PBE run on NdSe (neodymium monoselenide) [Fm-3m], on the lattice of NdTe finished: mean nearest-neighbour distance = 3.222 angstrom, average nearest-neighbor distance at the 6-coordinate Se site = 3.222 angstrom
PBE run on FeGa2Se4 [I-42m] finished: net spin moment = 0.57 Bohr magnetons per atom
r2SCAN run on ZrWS4 [Pc], on the lattice of ZrWSe4 finished: mean nearest-neighbour distance = 2.435 angstrom, avg. 1NN shell distance (S site) = 2.812 angstrom
r2SCAN run on zinc blende gallium bismuthide, on the lattice of GaSb finished: density of states N(E) averaged over approximately EF ± 0.2 eV = 0.024 states/eV per atom
PBE run on Fe3PbSn [R-3m] finished: lattice constant a = 5.376 angstrom, c-axis lattice parameter = 20.51 angstrom, density ρ = 9.577 g/cm^3, mean nearest-neighbour distance = 2.624 angstrom, minimum first-shell distance around Fe = 2.528 angstrom, distance from iron to the furthest atom in its first coordination sphere = 2.864 angstrom
LDA run on BaSrTi2O6 [Pmm2], +2.4% uniaxial strain along [001], other dimensions held (remark: doubtful) finished: hole effective mass (harmonic mean over directions) = 1.226 mₑ
MACE-MPA-0+D3(BJ) (machine-learned potential) run on ordered YIn0.5Ga0.5Se3 [P-6m2] finished: bulk modulus K = 61 GPa
r2SCAN run on RuMoN2 [P3m1] finished: density of states N(E) averaged over approximately EF ± 0.2 eV = 0.646 states/eV per atom
LDA run on Pt3PdSi4 [Pm], +2.25% biaxial strain in the (010) plane finished: lattice constant a = 5.664 angstrom, b = 3.470 angstrom, c-axis lattice parameter = 6.060 angstrom, density ρ = 11.21 g/cm^3, mean nearest-neighbour distance = 2.430 angstrom, minimum first-shell distance around Pt = 2.420 angstrom
PBE+U run on ordered Rb0.5K3.5CoO3 [C2/m] finished: enthalpy of formation = -1.37 eV per atom
PBEsol run on V2CoAu [P4/mmm] finished: density of states N(E) averaged over approximately EF ± 0.2 eV = 1.413 states/eV per atom, Fermi velocity averaged over the Fermi surface = 2.382 10⁵ m/s
SevenNet-l3i5 (machine-learned potential) run on CsAlSiO4 [Pnc2] finished: enthalpy of formation = -2.71 eV per atom